Calculated properties

We ran LDA on MgAl2Se4 in R-3m, No. 166 (remark: doubtful: it includes the strain energy of another functional's geometry) and found that its formation energy is -0.94 eV/atom.